Calculated properties

Compound  Case  Method  Remark  Result
C_Si + H near the 4H-SiC/SiO$_{2}$ interface (polar faces)  0.8 Å into the 4H-SiC from interface 1, the Si face, (0001), of 4H-SiC against SiO2  DFT-HSE06  one site in one model; the passivant doesn't stay bonded at the defect  net spin moment (charge state 0) 1 μB; largest Hirshfeld spin of one atom, on C (charge state 0) 0.65 μB
substitutional Re at the Mo site in a freestanding 2H-MoS$_{2}$ monolayer under a tensile biaxial strain of 4%  -  DFT-HSE06  such sites, shapes and spins missed their lab check  net spin moment (charge +1) 0.0 μB; distance from the Re atom to its nearest neighbour, S (charge +1) 2.40 Å; Bader charge of the Re atom (charge +1) 1.08 e; net spin moment (charge 0) 1 μB; distance from the Re atom to its nearest neighbour, S (charge 0) 2.39 Å; Bader charge of the Re atom (charge 0) 1.10 e
interstitial O near the interface of SiO2 on Si(001) under 1.5% biaxial compression  6.0 Å into the amorphous SiO2 from interface 1, bonded to 2 Si at charge 0, bonded to 2 Si at charge -2  DFT-HSE06  one site in one model  net spin moment (charge state -1) 1 μB; length of the O atom's shortest bond, to Si (charge state -1) 1.663 Å; intrinsic atomic orbital (IAO) charge of the O atom (charge state -1) -0.57 e; largest Hirshfeld spin of one atom, on O (charge state -1) 0.84 μB
an O vacancy with 2 N in place of 2 O beside it near the interface of amorphous SiO2 on amorphous InGaZnO4 (model 2)  0.5 Å into the amorphous InGaZnO4 from interface 2  DFT-HSE06  one site in one model; the defect moves or rebonds away from this site  net spin moment (charge state +4) 0.00 μB
oxygen vacancy near the a-Al$_{2}$O$_{3}$/a-InGaZnO$_{4}$ interface  3.9 Å into the amorphous InGaZnO4 from interface 2, at a site bonded to 3 Ga + 1 Zn  DFT-HSE06  one site in one model  net spin moment (charge state +1) 1 μB; shortest distance across the vacancy, Ga-Zn (charge state +1) 2.78 Å; largest Hirshfeld spin of one atom, on Ga (charge state +1) 0.27 μB
vacant Si site near the interface between a pseudomorphic Si$_{0.75}$Ge$_{0.25}$ layer and its Si(001) substrate  2.1 Å into the Si0.75Ge0.25 from interface 1, at a site bonded to 4 Si  DFT-HSE06  one site in one model  net spin moment (charge state +1) 1 μB; shortest distance across the vacancy, Si-Si (charge state +1) 2.95 Å; largest Hirshfeld spin of one atom, on Si (charge state +1) 0.39 μB
Re_Ti point defect in suspended monolayer TiS$_{3}$  -  DFT-HSE06  such sites, shapes and spins missed their lab check  net spin moment (charge +1) 0.0 μB; distance from the Re atom to its nearest neighbour, S (charge +1) 2.43 Å; Bader charge of the Re atom (charge +1) 1.29 e; net spin moment (charge -1) 0.0 μB; distance from the Re atom to its nearest neighbour, S (charge -1) 2.36 Å; Bader charge of the Re atom (charge -1) 1.13 e
B interstitial inside the layer of free-standing monolayer 2H-MoTe$_{2}$  -  DFT-HSE06  such sites, shapes and spins missed their lab check  net spin moment (charge +1) 0.0 μB; distance from the B atom to its nearest neighbour, Mo (charge +1) 2.05 Å; Bader charge of the B atom (charge +1) -0.35 e; net spin moment (charge 0) 1 μB; distance from the B atom to its nearest neighbour, Mo (charge 0) 2.11 Å; Bader charge of the B atom (charge 0) -0.30 e